Simulation summary

| Crystal | Space group | Functional | Result |
|---|---|---|---|
| Ta₃AlC₂ MAX phase | - | r2SCAN | shear modulus 170 GPa; Young's modulus 412 GPa |
| orthorhombic Na₂AlCrO₄ | Pmc2₁, #26 | PBE | volume 10.2 Å³/atom |
| IrBi2 | Pnnm | PBEsol | energy of formation 0.01 eV/atom |
| cubic MnCu₄In | F4̄3m, #216 | r2SCAN | energy of formation -0.06 eV/atom |